Computed values

Within GGA-PBEsol, Co3NiSiPb in P3m1 (-1.5% uniaxial strain along [0001]) is found to have a density of states within about 0.2 eV of the Fermi energy of 1.218 states/eV per atom, a spin polarization near the Fermi level of -42.61 %, a maximum site-projected spin moment of 0.830 μ_B, a strain energy of 0.857 meV/atom and a tension-positive uniaxial stress of -0.981 GPa. Within LDA, Mg2SiGeO6 in R3, #146 (biaxially strained by +1.5% in the (0001) plane) (remark: without LO-TO splitting) is found to have a highest-frequency Γ mode without LO–TO splitting of 729 cm-1. Tl2LiInCl6 in P-3m1, #164 was studied in HSE06@PBE, where its theoretical E_g (direct) equals 4.891 eV. macedonite (PTO) (biaxially strained by +1.5% in the (001) plane) was studied in GW (G0W0 from PBE), where its theoretical E_g (direct) equals 3.412 eV.